Simulation summary

## Au-Ag compound Au₂Ag (Cmcm, #63), (100) facet, 10.2 Å film
HSE06 results
remark: doubtful: it includes the strain energy of another functional's geometry
surface energy: 0.92 J m-2

## cesium lithium silver bromide (CsLiAg₂Br₄) (I222, #23)
r2SCAN results
electron band mass: 0.51 m0

## CrIn₂TeO₈ (Cmmm, #65)
r2SCAN results
largest atomic spin magnetic moment: 1.829 μ_B

## magnesium copper vanadium oxide (MgCuVO₄) (Cmcm, #63), O-site S (4-fold site), 1 in 16
r²SCAN+rVV10 results
substitution energy: 3.06 eV